DFT results

La3RuTl in P63/m / r²SCAN / worst-axis resistivity scaling figure of merit ρ0 × λ: 58.0 ×10⁻¹⁶ Ω m²